| Compound | Space group | System | Theory | Result |
|---|---|---|---|---|
| PtBrCl | Cc, monoclinic | +1.5% biaxial strain in the (010) plane, other dimensions held | rev-vdW-DF2 | average distance from each atom to its closest neighbor 2.379 angstrom; shortest Br–X distance (X in the first shell) 2.440 angstrom; first-shell Br bond distance (max.) 2.441 angstrom |
| NiPt2Fe | P4/mmm, tetragonal | +0.75% shear strain between [100] and [001] | DFT (PBE) | average distance from each atom to its closest neighbor 2.662 angstrom; shortest Pt–X distance (X in the first shell) 2.662 angstrom; first-shell Pt bond distance (max.) 2.733 angstrom |
| NbLaO4 | Cmmm, orthorhombic | on the lattice of YNbO4 | DFT (PBE) | average distance from each atom to its closest neighbor 1.996 angstrom; average nearest-neighbor distance at the 6-coordinate La site 2.292 angstrom |
| Ni2PtRuGe4 | Pm, monoclinic | +2.4% biaxial strain in the (001) plane, other dimensions held | DFT (PBEsol) | average distance from each atom to its closest neighbor 2.432 angstrom; shortest Ni–X distance (X in the first shell) 2.414 angstrom; first-shell Ni bond distance (max.) 3.028 angstrom |